DFT results

Formula & Case & Theory & Remark & Result \\
\hline
HfO2/SiO2/Si(001) structure with nitridation of the SiO2 layer & model's 2 Si atoms bonded to two Si, one H and one O in the Si in a stack & PBEsol on HSE06 geometries & atoms' shifts narrowly missed their lab check; one small model of the interface; the frozen core made Si's shifts 12% too large in test molecules & mean initial-state Si 2p BE shift vs. the mean line inside the Si 0.43 eV; lowest initial-state shift ΔE_B of the Si 2p level relative to its mean in the interior of the silicon 0.36 eV; maximum initial-state Si 2p core-level shift relative to the mean line inside the Si 0.50 eV \\
(110) silicon with a nitrided SiO2 dielectric & model's 4 Si atoms bonded to two N and two O in the amorphous SiO2 in a stack & PBEsol on HSE06 geometries & atoms' shifts narrowly missed their lab check; one small model of the interface; the frozen core made Si's shifts 12% too large in test molecules; includes this model's interface dipole & mean initial-state Si 2p BE shift vs. the mean line inside the Si 1.06 eV; lowest initial-state shift ΔE_B of the Si 2p level relative to its mean in the interior of the silicon 0.71 eV; maximum initial-state Si 2p core-level shift relative to the mean line inside the Si 1.25 eV \\
Si4O5N2/Si(001) interface & model's 3 Si atoms bonded to three N and one O in the amorphous Si4O5N2 in a stack & PBEsol on HSE06 geometries & atoms' shifts narrowly missed their lab check; one small model of the interface; the frozen core made Si's shifts 12% too large in test molecules; includes this model's interface dipole & mean initial-state Si 2p BE shift vs. the mean line inside the Si 0.85 eV; lowest initial-state shift ΔE_B of the Si 2p level relative to its mean in the interior of the silicon 0.74 eV; maximum initial-state Si 2p core-level shift relative to the mean line inside the Si 0.91 eV \\
nitrided SiO2 on the polar faces of 4H-SiC & model's 3 Si atoms bonded to three O and one C in the amorphous SiO2 in a stack & PBEsol on HSE06 geometries & atoms' shifts narrowly missed their lab check; one small model of the interface; the frozen core made Si's shifts 12% too large in test molecules; includes this model's interface dipole & mean initial-state Si 2p binding-energy shift (relative to the mean line inside the 4H-SiC) 1.01 eV; lowest initial-state Si 2p binding-energy shift (relative to the mean line inside the 4H-SiC) 0.87 eV; highest initial-state Si 2p binding-energy shift (relative to the mean line inside the 4H-SiC) 1.22 eV \\